DFT results

At the HSE06 ΔSCF on r2SCAN+rVV10 geometries level, a Cl atom (in Cl3MoO; bonded to Mo; one of 3 alike) of reacted MoOCl4 (split into Cl3MoO (on O) and Cl (on Si)) on a-SiO2 with F coverage of 4.1 nm⁻² (at a coverage of 0.69/nm²) (remark: not checked against measurements; one small patch, and a learned potential made the glass; the surface is metastable, as it has a lower form; other products may be lower) shows a Cl 2p3/2 binding energy minus that of Cl bonded to Mo in gaseous MoOCl4 of -0.53 eV.